Computed values

optB88-vdW//rev-vdW-DF2 gives the reaction Ru(PF3)* → Ru* + PF3* on Ru(0001) precovered with 5.9 CO per nm² (periodic surface cell of 1.02 square nanometres) (remark: the same calculation in rev-vdW-DF2 missed its lab check on clean surfaces' barriers) an activation barrier from the adsorbed reactant of 0.33 eV and a reverse activation barrier from the separately adsorbed products of 0.49 eV.

r²SCAN+rVV10//rev-vdW-DF2 gives dissociation of adsorbed AlBr2I into AlBrI* and Br* on Al-terminated Al3Ta(110) (remark: the same calculation in rev-vdW-DF2 missed its lab check) an activation barrier from the adsorbed reactant of 0.45 eV and an energy of the transition state relative to the gas-phase reactant of -2.18 eV.

rev-vdW-DF2 predicts that the reaction CCC* → C2* + C* on Al-terminated θ-CuAl2(001) (remark: this method missed its lab check; the surface itself rearranges; a much lower path may exist) has an activation barrier from the adsorbed reactant of 1.35 eV.

rev-vdW-DF2 predicts that Al(C2H5)F2(a) → AlF2(a) + C2H5(a), NiAl(110), Al/Ni termination (remark: this method missed its lab check) has an activation barrier from the adsorbed reactant of 0.82 eV and an energy of the transition state relative to the gas-phase reactant of -1.01 eV.

rev-vdW-DF2 gives the reaction CH2CH2CH2C* → CHCH2CH2C* + H* on Ir(111) (remark: this method missed its lab check) an activation barrier from the adsorbed reactant of 0.49 eV.

rev-vdW-DF2 predicts that SiI_ads → I_ads + Si_ads on the (110) surface of molybdenum (remark: this method missed its lab check; the saddle is mainly another motion than the bond's breaking) has an activation barrier from the adsorbed reactant of 0.13 eV.

optB88-vdW//rev-vdW-DF2 gives CH3C(CH3)O(a) → CH3CCH3(a) + O(a) on the W(110) facet (remark: the same calculation in rev-vdW-DF2 missed its lab check) an activation barrier from the adsorbed reactant of 0.18 eV and an energy of the transition state relative to the gas-phase reactant of -1.78 eV.

rev-vdW-DF2 predicts that the reaction CpH* → (Cp)* + H* on Ni/Si-terminated NiSi(010) (axes b < a < c) (remark: this method missed its lab check) has an activation barrier from the adsorbed reactant of 0.95 eV and an energy of the transition state relative to the gas-phase reactant of -1.37 eV.